We ran transition-state theory on HSE06-D3(BJ)//r²SCAN+rVV10 (no better than guessing on published processes) on the initial uptake of tetraisopropoxohafnium with no inhibitor on amorphous Si3N4 with NH2 and NH site densities of 4.3 and 4.3 nm⁻², respectively, vs. amorphous SiO2 with an OH site density of 4.1 nm⁻² (precursor at 10 Pa) (remark: r2SCAN+rVV10 missed its lab check on sticking probabilities; first steps on ideal surfaces, not a film's selectivity; one patch of a glass that a learned potential made; the slab has a lower form; this approach missed its lab check on selectivity) and found that its lg of the rate of uptake on Si3N4 divided by the rate of uptake on SiO2, T = 150 °C is 0.0, its lg of the rate of uptake on Si3N4 divided by the rate of uptake on SiO2, T = 250 °C is 0.0 and its lg of the rate of uptake on Si3N4 divided by the rate of uptake on SiO2, T = 350 °C is -0.4.